Computed values

Ag2InAlSe4 (space group #82), (101) slab, top layer Se, then Al, Se and In, from the bulk band edges; r2SCAN+rVV10; ionization energy 5.92 eV
Sr3Ga2As4 (space group #15), (110) slab, top layer As, then Ga, from the bulk band edges; hybrid DFT (HSE06); ionization energy 3.74 eV
Ba2MgO3 (space group #15), (10-1) slab, top layer BaMg, then BaO2, from the bulk band edges; hybrid DFT (HSE06); ionization energy 4.36 eV
RbHgSbSe3 (space group #14), (001) slab, top layer Sb, then Se, from the bulk band edges; hybrid DFT (HSE06); ionization energy 4.74 eV
BaSbF5 (space group Pbcm), (011) surface, ending in F over F, F, F and SbF, from the bulk band edges; hybrid DFT (HSE06); ionization energy 7.48 eV
Ag(NH3)Br (space group P21/m), (010) surface, ending in H over AgNHBr, from the bulk band edges; hybrid DFT (HSE06); ionization energy 6.08 eV
Cs3Zr7BCl20 (space group #167), (10-11) slab, top layer Cl (out of ZrCl3), then 2 Cl (out of ZrCl4), ZrCl (out of ZrCl3), Cl, Zr, Cl, 2 Cl and Zr, from the bulk band edges; r2SCAN+rVV10; ionization energy 5.09 eV
Cu2CdSiTe2S2 (space group C2), (001) surface, ending in half a plane of Cd over Te, from the bulk band edges; DFT (r2SCAN); ionization energy 4.70 eV
Fe(BF4)F (space group #15), (001) slab, top layer a half-occupied layer of Fe, then F, from the bulk band edges; hybrid DFT (HSE06); ionization energy 7.10 eV
CsTmZnTe3 (space group Cmcm), (011) surface, ending in Zn over Te, from the bulk band edges; r2SCAN+rVV10 (remark: 4f levels left out); ionization energy 4.90 eV
Cu2ZnSnSe2S2 (space group Fmm2), (100) surface, ending in ZnSnSe2 over Cu2S2, from the bulk band edges; hybrid DFT (HSE06); ionization energy 5.68 eV
LuNb6Cl18 (space group #148), (01-12) slab, top layer 2 Cl, then Cl, from the bulk band edges; r2SCAN+rVV10; ionization energy 5.29 eV
chalcopyrite AgGaS2, (101) slab, top layer S, then Ga, from the bulk band edges; hybrid DFT (HSE06); ionization energy 6.60 eV
Sb2S6O21 (space group #2), (012) slab, top layer O (out of SbSO), then SO (out of SO4), 2 O, Sb (out of SbO), a half-occupied layer of O, O (out of SbO), SO, S, 3 O (out of SO4), O, 3 O, O, S2O6, SbS (out of SbSO) and SbSO, from the bulk band edges; r2SCAN+rVV10; ionization energy 8.69 eV
3C-SiC (space group F-43m), (110) surface, ending in SiC over SiC, from the bulk band edges; hybrid DFT (HSE06); ionization energy 6.57 eV [experimental value: SiC (cubic, F-43m): ionisation energy 7 eV (photoemission threshold)]
K2NiF4-type Ca2GeO4 (space group #139), (110) slab, top layer a half-occupied layer of O, then Ca2GeO2, from the bulk band edges; DFT (r2SCAN); ionization energy 6.53 eV
Ge7Si9 (space group P1), (10-4) surface, ending in Ge4Si4 over Ge3Si5, from the bulk band edges; DFT (r2SCAN); ionization energy 4.88 eV
MgZn2S3 (space group #36), (010) slab, top layer MgZn2S3, then MgZn2S3, from the bulk band edges; DFT (r2SCAN); ionization energy 6.48 eV
WO3 (space group P4/nmm), (111) surface, ending in half a plane of O over W, from the bulk band edges; hybrid DFT (HSE06); ionization energy 9.06 eV
Ag2InAlTe4 (space group #82), (101) slab, top layer Te, then Al, Te and In, from the bulk band edges; r2SCAN+rVV10; ionization energy 5.39 eV
Ga2GeSe (space group #122), (001) slab, top layer a half-occupied layer of Ga, then GeSe, from the bulk band edges; hybrid DFT (HSE06); ionization energy 5.01 eV
C6H8CdN10O4 (space group C2/c), (001) surface, ending in H over H, C, half a plane of N, O, CNH, C, 2 N and H, from the bulk band edges; hybrid DFT (HSE06); ionization energy 6.35 eV
In2(CN2)3 (space group #167), (11-20) slab, top layer CN4, then 2 C, from the bulk band edges; DFT (r2SCAN); ionization energy 7.24 eV
orthorhombic antiperovskite Ba3SiO, (100) slab, top layer 2 Ba, then Si, from the bulk band edges; hybrid DFT (HSE06) (remark: The ionisation energy lies outside the usual range, so it may be wrong); ionization energy 1.65 eV
Rb2SnAs2 (space group #72), (130) slab, top layer Rb, then a half-occupied layer of As and As, from the bulk band edges; hybrid DFT (HSE06); ionization energy 2.83 eV
AgCuAl2Te4 (space group #82), (101) slab, top layer Te, then Al, from the bulk band edges; r2SCAN+rVV10; ionization energy 5.22 eV
ZnBe2Se3 (space group Cc), (33-1) surface, ending in Se over ZnBe2Se2, from the bulk band edges; hybrid DFT (HSE06); ionization energy 6.40 eV
CdC10N2H8I2 (space group #65), (021) slab, top layer 4 H, then C4I, from the bulk band edges; r2SCAN+rVV10; ionization energy 5.96 eV
Ba2YNbO6 (space group Fm-3m), (100) surface, ending in O over 2 Ba, from the bulk band edges; hybrid DFT (HSE06); ionization energy 4.95 eV
AlH2P3O10·2H2O (space group #13), (100) slab, top layer H, then a half-occupied layer of O, H, H, a half-occupied layer of O and P, from the bulk band edges; r2SCAN+rVV10; ionization energy 6.99 eV
SrY2RhO6 (space group #14), (001) slab, top layer O, then O and SrRh, from the bulk band edges; DFT (r2SCAN); ionization energy 3.92 eV
Cs2Ge2Se5 (space group #15), (110) slab, top layer Se, then Cs, from the bulk band edges; hybrid DFT (HSE06); ionization energy 5.51 eV